First-principles data

monoclinic GaLa5(100) surface (C2/m, no. 12)
functional: r2SCAN
work function: 3.0 eV

monoclinic Ni5Fe(310) surface (C2/m, no. 12)
functional: r2SCAN
work function: 4.9 eV

hexagonal CuZr5Sb3(0001) surface (P63/mcm, no. 193)
functional: r2SCAN+rVV10
work function: 3.3 eV

CoRu2B2 (P4/mbm), (211) surface
functional: r2SCAN
work function: 4.8 eV

tetragonal Ag2Ti3(001) surface (I4/mmm, no. 139)
functional: r2SCAN
work function: 4.2 eV

monoclinic OsNiSb4(110) surface (C2/m, no. 12), NM calculation
functional: r2SCAN+rVV10
work function: 4.8 eV

hexagonal osmium monoboride (OsB) (P-6m2, no. 187), (11-20) face
functional: r2SCAN
work function: 4.8 eV

orthorhombic Cu4Se5S(101) surface (Pmmn, no. 59)
functional: r2SCAN
work function: 5.5 eV

tetragonal Co3Fe2Mn(111) surface (P4/mmm, no. 123)
functional: r2SCAN
work function: 4.4 eV

orthorhombic AgGe2Te3(101) surface (Immm, no. 71)
functional: r2SCAN+rVV10
work function: 4.8 eV

monoclinic Cu2Sc5(11-1) surface (C2/c, no. 15)
functional: r2SCAN
work function: 3.0 eV

monoclinic Bi2Au2Ba(111) surface (P21/m, no. 11)
functional: r2SCAN+rVV10
work function: 4.0 eV

monoclinic Bi2Sr(11-2) surface (P21/m, no. 11)
functional: r2SCAN
work function: 3.7 eV

B1 hafnium nitride(100) surface
functional: r2SCAN+rVV10
work function: 2.2 eV
experiment: HfN (Fm-3m): work function = 3.7 eV

tetragonal Ga2TiMg(001) surface (P4/mmm, no. 123)
functional: r2SCAN
work function: 3.7 eV

monoclinic RuTh3Te2(001) surface (C2/m, no. 12)
functional: r2SCAN+rVV10
work function: 4.4 eV